When Cu replacing In (CuIn) in bixbyite In2O3 in Ia-3 (In site with S6 symmetry, charge state +2) is calculated with DFT (PBEsol) (remark: sensitive to a small gap between the defect's levels), the k_stretch(Cu–O) for the 6 nearest O atoms is 4.1 eV/Å².